Simulation summary

Crystal	Case	Method	Remark	Activation energy for reaction out of the adsorbed state from the Arrhenius equation at 250 °C [eV]	log10 k_fwd (k_fwd in s⁻¹, adsorbed reactant) at 250 °C	log10 of the backward rate constant (s⁻¹) at 250 °C	log10 of the reaction probability per impingement at T = 250 °C
hydroxylated (-111) surface of monoclinic HfO2 with terminal and bridging OH coverages of 2.3 and 2.3 nm⁻², respectively	reaction O-H* + HfCl4 → O-HfCl3* + HCl at a full inhibitor layer of butanethiol (bound by BuSH + OH* → C4H9S* + H2O; 3.8 per nm²), less one molecule per cell,, at a gas pressure of 10 Pa, in a 1.31 nm² simulation cell	transition-state theory on HSE06-D3(BJ)//r2SCAN+rVV10	not checked against measurements; from a constrained structure, not a true saddle; with estimated vibrations	0.69	6.4	12.7	0.0